First-principles data

r2SCAN+rVV10//rev-vdW-DF2 predicts that the decomposition of surface-bound (CH3)3CNH2 to surface-bound CH3C(CH2)(CH3)NH2 and H on Ru(0001) with 7.9 coadsorbed NH per nm² (surface cell area 1.02 nm²) (remark: the same calculation in rev-vdW-DF2 missed its lab check on clean surfaces' barriers; the layer rearranges into a higher form than its reference, and a lower one may exist) has an E_a from the adsorbed reactant of 0.79 eV.
optB86b-vdW on r2SCAN geometries gives In migration by the vacancy mechanism in ZrC (space group Fm-3m) (on C's site, paired with a vacancy of C) (remark: the same calculation in r2SCAN missed its lab check) a diffusion activation energy at constant vacancy concentration of 3.32 eV.
r2SCAN meta-GGA gives vacancy-mediated migration of cadmium in Hf (space group P63/mmc) (occupying the Hf lattice site, associated with a missing Hf atom) a Cd magnetic moment in the lowest-energy configuration of 0 μB, a ground-state relaxation volume of -10.3 Å³ and a shortest Cd-Hf distance in the lowest-energy state of 3.09 Å.
transition-state theory on r2SCAN+rVV10 gives the reaction H2(g) + CH3* → H* + CH4(g) (exchange with a surface group; the molecule's H atom bonds to the surface group's C atom, and the rest of the molecule stays on the surface) at a surface Al atom on otherwise unpassivated AlSb(110) surface (neighbouring Sb site occupied by H, cell area 1.61 nm²) (remark: not checked against measurements) a log10(rate/s⁻¹) per free site from the gas at 1 Torr, 400 °C of -5.6, a log10(rate/s⁻¹) per free site from the gas at 1 Torr, 550 °C of -4.0 and a log10(rate/s⁻¹) per free site from the gas at 1 Torr, 700 °C of -2.9.
r2SCAN ΔSCF on r2SCAN+rVV10 geometries gives a C atom (in C12H33HfN4; bonded to 3 H and N; 2.3 Å above the adsorbate-free surface's top heavy atom; one of 2 alike) of reacted Hf(NEtMe)4 (turned into C12H33HfN4 (with H from the slab, on O)) on α-quartz SiO2(0001) with a geminal silanol density of 9.7 nm⁻² (at a coverage of 0.70/nm²) (remark: not checked against measurements; other products may be lower) a C 1s core-level shift (CLS) vs. C bonded to 3 H and N in gas-phase TEMAH, averaged over 4 such atoms of 0.03 eV, a ΔBE_initial(C 1s) vs. C bonded to 3 H and N in gas-phase Hf(NEtMe)4, 4-atom mean of 0.79 eV and a relaxation part of the C 1s core-level binding-energy shift relative to C with 3 H and N neighbors in isolated gas-phase tetrakis(ethylmethylamino)hafnium, averaged over 4 such atoms of -0.76 eV.
HSE06 hybrid DFT predicts that a Si dangling bond (backed by two Si and one Ge, a centre of the Pb family) with added Cl near the interface of SiO2 on Si0.75Ge0.25(001) strained to Si (0.9 Å into the Si0.75Ge0.25 from interface 1) (remark: one site in one model) has a net spin magnetic moment in charge state 0 of 0.00 μB, a nearest-neighbor distance of the Cl atom, to Si, charge state 0 of 2.072 Å and an intrinsic atomic orbital (IAO) partial charge of Cl in charge state 0 of -0.27 e.
r2SCAN meta-GGA predicts that an O atom (bonded to 2 In and 1 Zn; 3.06 Å from the defect) at an O vacancy (charge +2; the missing O was bonded to 2 In, 1 Ga and 1 Zn; nearest metals Ga at 1.6 Å, Zn at 1.9 Å, In at 2.5 Å, In at 2.7 Å and In at 3.3 Å) in amorphous In-Ga-Zn-O (In:Ga:Zn = 2:1:2) (remark: not checked against measurements; a learned potential made the glass; includes a lasting rearrangement of the glass; without the cell's charged background, about 0.2 eV higher per unit of positive charge; with the core hole its sign may differ) has an initial-state O 1s binding energy relative to the average for oxygen in the defect-free film of -0.29 eV and an initial-state chemical shift of the O 1s XPS binding energy from the same atom's defect-free value of 0.16 eV.
DD-PBE0 on HSE06 geometries gives a mercury-for-magnesium substitution (HgMg) in rocksalt MgO (charge +1, spin 1/2, about D4h symmetry, nucleus: Hg with 6 O at 2.17 to 2.29 Å, part of the defect and with the most spin) (remark: the isotropic part lacks core polarization) an isotropic ¹⁹⁹Hg hyperfine coupling a of -2216 MHz and an anisotropic ¹⁹⁹Hg hyperfine constant b (A∥ = a + 2b) of -139 MHz.
DFT (PBEsol) gives adsorbed atomic C on the (111) surface of Co (space group Fm-3m) (unreconstructed, with the B step (close-packed, with a triangular microfacet), on the vicinal (332) surface with terraces 11.3 Å wide, one C per 7.3 Å of step, with C in the terrace's middle, in an hcp hollow, bonded to 3 Co of the terrace) a local magnetic moment on C of 0.1 μB.
PBE0-D3(BJ)//ωB97X-D3(BJ) gives the gas-phase dissociation NbCl4(OSiMe3) → NbCl4 + OSiMe3 (remark: not checked against measurements) a D_0 of 3.97 eV.
HSE06 ΔSCF on r2SCAN+rVV10 geometries gives a Ta atom (bonded to 4 N and H, and to N of the surface) of intact adsorbed Ta(NtBu)(NEt2)3 on bare β-Si3N4 (0001) surface (at a coverage of 0.67/nm²) (remark: its lab check passed, but had no case like this; the surface is metastable, as it has a lower form; its calibration, in a metal, may not carry over; less sure for a transition metal in a compound) a Ta 4f7/2 binding energy (referenced to the vacuum level of the adsorbate-free surface, calibrated to one measured line) of 30.55 eV.
PBEsol on r2SCAN geometries gives vacancy-mediated migration of vanadium in AlTi2N (space group P63/mmc) (occupying the Al lattice site, associated with a missing Al atom) a transition-state vanadium magnetic moment of 0.56 μB.
DFT (PBEsol) predicts that ZrO2 (polar orthorhombic, No. 29) doped with Y on 6.25% of cation sites and H on 3.12% of anion sites (fully relaxed Zr30Y2O62H2 supercell, one special quasi-random structure) (remark: not checked against measurements) has a mean electronic dielectric constant of 5.46.
r2SCAN meta-GGA predicts that an O atom (bonded to 3 In and 1 Zn; to 2 In and 1 Zn without the defect; 3.35 Å from the defect) at interstitial H (charge -1; as a hydroxyl; nearest metals Zn at 2.3 Å, In at 2.5 Å, In at 2.7 Å, In at 2.8 Å and In at 2.9 Å) in amorphous In-Zn oxide (In:Zn = 2:1) (remark: not checked against measurements; a learned potential made the glass; it may ionize in a larger cell; metals trap two of the electrons, and in HSE06 such forms are almost never as stable as charge +1; without the cell's charged background, about 0.2 eV higher per unit of positive charge; with the core hole its sign may differ) has an initial-state O 1s binding energy relative to the average for oxygen in the defect-free film of -0.18 eV and an initial-state chemical shift of the O 1s XPS binding energy from the same atom's defect-free value of -0.13 eV.
harmonic transition-state theory on r2SCAN+rVV10//rev-vdW-DF2 predicts that the surface reaction SiH3Cl* → SiH3* + Cl* over Si-terminated TaSi2(10-12) with a preadsorbed Cl density of 9.2 per nm² (surface cell area 1.53 nm²) (remark: the same calculation in rev-vdW-DF2 missed its lab check on clean surfaces' barriers; the surface itself rearranges; the layer rearranges into a lower form than its reference; the layer has a lower arrangement that the search missed; the barrier may be too high, as the path starts above the reactants' lowest state; counts from the reactant's rearranged layer; the top may be too high, as its layer is in a higher form than the reactant's; may include a further rebuilding of the surface; the layer is metastable) has a 200 °C forward rate constant, log10(k/s⁻¹) of -21.1, a 300 °C forward rate constant, log10(k/s⁻¹) of -15.6 and a 400 °C forward rate constant, log10(k/s⁻¹) of -11.7.
HSE06 on r2SCAN+rVV10 geometries gives polar orthorhombic (Pca21) HfO2 with Tb on 12.5% of the cation sites and compensating vacancies on 3.12% of the O sites (stress-free, one quasi-random Hf28Tb4O62 cell, uniform polarization reversal with oxygen crossing the cation planes, through Pbcm) (remark: not checked against measurements) a ferroelectric switching barrier of 202.9 meV per formula unit.